Simulation summary

- Pb2SiGe3 (Cm): PBEsol electronic density of states near the Fermi level (within about 0.2 eV) 0.107 states/eV per atom
- NiW (P4/mmm, No. 123): PBE electronic density of states near the Fermi level (within about 0.2 eV) 0.917 states/eV per atom, average Fermi velocity 4.092 10⁵ m/s, modulus of rigidity (Hill average) 103.7 GPa, Hill Young's modulus EH 274.8 GPa, elastic stiffness c11 484.7 GPa, elastic stiffness c12 123.7 GPa
- TaMoSe₄ (P-6m2, No. 187), under biaxial strain of -1.2% in the (0001) plane: rev-vdW-DF2 electronic density of states near the Fermi level (within about 0.2 eV) 0.442 states/eV per atom, strain energy 4.236 meV/atom, ⟨σ∥⟩ (tension positive) -2.581 GPa
- WSiC₂ (P6₃mc, No. 186), under biaxial strain of -2% in the (0001) plane: PBE electronic density of states near the Fermi level (within about 0.2 eV) 0.418 states/eV per atom, strain energy 15.30 meV/atom, ⟨σ∥⟩ (tension positive) -10.56 GPa
- GaSbAs₂ (P-4m2, No. 115): LDA electronic density of states near the Fermi level (within about 0.2 eV) 0.489 states/eV per atom, average Fermi velocity 5.433 10⁵ m/s
- Ni₄GeSi₃ (R3, No. 146): r2SCAN+rVV10 electronic density of states near the Fermi level (within about 0.2 eV) 0.331 states/eV per atom
- TaWCo₄ (F-43m, No. 216), NSP calculation: PW91 electronic density of states near the Fermi level (within about 0.2 eV) 1.726 states/eV per atom
- AgAl (Cmmm, No. 65), under 5 GPa pressure: LDA electronic density of states near the Fermi level (within about 0.2 eV) 0.253 states/eV per atom, average Fermi velocity 10.39 10⁵ m/s
- BaSrPd4As4 (C2/m): r2SCAN electronic density of states near the Fermi level (within about 0.2 eV) 0.435 states/eV per atom
- hexagonal close-packed ruthenium, under 8 GPa pressure: revTPSS electronic density of states near the Fermi level (within about 0.2 eV) 0.751 states/eV per atom, average Fermi velocity 7.120 10⁵ m/s
- NaCl-type hafnium monoxide: PBEsol electronic density of states near the Fermi level (within about 0.2 eV) 0.462 states/eV per atom, average Fermi velocity 7.566 10⁵ m/s
- Zr₂Ag (I4/mmm, No. 139), +2% strain applied along the [100] axis: LDA (VWN) electronic density of states near the Fermi level (within about 0.2 eV) 0.604 states/eV per atom, average Fermi velocity 4.048 10⁵ m/s
- La2NiAlO6 (P4/mmm): revPBE electronic density of states near the Fermi level (within about 0.2 eV) 0.102 states/eV per atom, spin polarisation of the electronic states near the Fermi level 1.86 %
- Zn₆SnPbO₂ (Fm-3m, No. 225): PBE electronic density of states near the Fermi level (within about 0.2 eV) 0.351 states/eV per atom
- Lu₃PbS₄ (Pm-3m, No. 221): r2SCAN electronic density of states near the Fermi level (within about 0.2 eV) 0.409 states/eV per atom, modulus of rigidity (Hill average) 42.49 GPa, Hill Young's modulus EH 110.1 GPa, elastic stiffness c11 208.5 GPa, elastic stiffness c12 30.17 GPa, elastic stiffness c44 24.55 GPa
- β-TiPt: r2SCAN electronic density of states near the Fermi level (within about 0.2 eV) 1.345 states/eV per atom, average Fermi velocity 3.997 10⁵ m/s
- CdTi4P4S (I4/mmm): PBEsol electronic density of states near the Fermi level (within about 0.2 eV) 0.751 states/eV per atom, modulus of rigidity (Hill average) 22.16 GPa, Hill Young's modulus EH 61.18 GPa, elastic stiffness c11 127.8 GPa, elastic stiffness c12 47.26 GPa, elastic stiffness c13 41.80 GPa
- HfTa₂C₃ (Immm, No. 71), under biaxial strain of +0.75% in the (001) plane: PBEsol electronic density of states near the Fermi level (within about 0.2 eV) 0.273 states/eV per atom, strain energy 2.643 meV/atom, ⟨σ∥⟩ (tension positive) 4.947 GPa
- CaCu5-type YCo₅, under biaxial strain of -1% in the (10-10) plane: PBE electronic density of states near the Fermi level (within about 0.2 eV) 1.584 states/eV per atom, spin polarisation of the electronic states near the Fermi level -78.94 %, max. atomic spin moment ms 1.521 μ_B, strain energy 2.007 meV/atom, ⟨σ∥⟩ (tension positive) -2.334 GPa [experimental value: unstrained YCo5 (CaCu5 type, P6/mmm): ordered moment 1.77 μB (for Co, 2c site, neutron diffraction)]
- TiWNi₂Si₄ (P2/m, No. 10): PBE electronic density of states near the Fermi level (within about 0.2 eV) 0.463 states/eV per atom
- ThFe₂ (Fd-3m, No. 227), under 6 GPa pressure: LDA (VWN) electronic density of states near the Fermi level (within about 0.2 eV) 1.399 states/eV per atom, spin polarisation of the electronic states near the Fermi level -54.09 %, max. atomic spin moment ms 1.663 μ_B
- RhCo₇ (C2/m, No. 12): PBEsol electronic density of states near the Fermi level (within about 0.2 eV) 1.235 states/eV per atom, spin polarisation of the electronic states near the Fermi level -59.31 %, max. atomic spin moment ms 1.731 μ_B
- W₃Mo₂ (C2/m, No. 12): PBEsol electronic density of states near the Fermi level (within about 0.2 eV) 0.498 states/eV per atom
- RuMnO₄ (Cmmm, No. 65): r2SCAN (remark: doubtful) electronic density of states near the Fermi level (within about 0.2 eV) 0.303 states/eV per atom, spin polarisation of the electronic states near the Fermi level 72.04 %, max. atomic spin moment ms 2.975 μ_B